Within r²SCAN, Cu3Sn (space group No. 194) is found to have a r2SCAN logarithmically averaged phonon energy ħω_log of 11.2 meV and an electron–phonon coupling constant times mean square phonon energy in r2SCAN of 60 meV².